Simulation summary

Co(CO)(NO)(ads) → Co(NO)(ads) + CO(ads) on mixed-terminated (Co/Si) CoSi2(110) / rev-vdW-DF2 (remark: the surface itself rearranges; the saddle is mainly another motion than the bond's breaking) / Co-C distance in the transition state (breaking bond) 1.80 Å / magnitude of the transition state's imaginary frequency (rigid slab) 81 cm-1 / net Bader charge on the adsorbate in the transition state -1.86 e / zero-point correction to the forward barrier -0.02 eV
the reaction CoCp(CO)* → Co(CO)* + (Cp)* on Co(0001) / rev-vdW-DF2 (remark: the saddle has no imaginary mode on a rigid slab; the barrier may be far too high, as the path may not begin at the reactant's lowest pose) / Co-C distance in the transition state (breaking bond) 3.41 Å / net Bader charge on the adsorbate in the transition state -0.87 e / zero-point correction to the forward barrier -0.13 eV